Computed values

Task: estimate the r2SCAN+rVV10 result for triclinic NbPrSrBaO6 (#2).
Answer: bulk modulus 139 GPa

Task: estimate the r2SCAN result for a (100) slab of tetragonal Ga2TeS2 (#109).
Answer: surface energy 0.51 J/m2

Q: What does r2SCAN give for a (130) slab of orthorhombic ZrCs2As2 (#72)?
A: The surface energy is 0.20 J/m2.

Task: estimate the r2SCAN+D4 result for monoclinic Bi2AsSe2 (#12).
Answer: magnetic moment 0.00 μB/atom

Task: estimate the HSE06+TS (on r2SCAN+D4's structures, with its gain from restacking) result for rhombohedral AlCuP2S6 (#146) (scheme: MBD-FI, parts: layers).
Answer: exfoliation energy in HSE06+TS 20.9 meV/Å²

Q: What does r2SCAN+rVV10 give for a (11-20) slab of rhombohedral ZnMgTeSe (#160)?
A: The ionization potential is 5.74 eV.

Task: estimate the r2SCAN+rVV10 result for hexagonal In2SrP2 (#194).
Answer: calculated band gap 0.79 eV

Q: What does r2SCAN give for orthorhombic Ti15ScN8 (#44)?
A: The bulk modulus is 210 GPa.

Q: What does a search for hops corrected in HSE06 (with a learned potential, which alone relaxed some or all structures) give for orthorhombic PbRbBr3 (#62) (ion: Br, by: vacancy, directions: 1) (remark: here with no correction for the supercell's size)?
A: The migration barrier for Br by vacancies along the easiest path, by HSE06 is 0.058 eV.

Q: What does the study of doping limits (r2SCAN+rVV10, against HSE06's band edges) give for trigonal AlInN2 (#156)?
A: The p-type doping limit above the valence-band top is 0.57 eV and the n-type doping limit below the conduction-band bottom is -1.20 eV.

Task: estimate the RPBE result for tetragonal Mn4BaRbAs4 (#123) (compare: elements).
Answer: volume in RPBE 24.67 Å³ per atom, formation energy in RPBE -0.527 eV per atom and largest moment on an atom in RPBE 3.48 μB

Q: What does r2SCAN give for a neutral Te vacancy in Mg2Cd2Te3Se (P-4m2)?
A: The change of the net moment by a vacancy is 0.00 μB.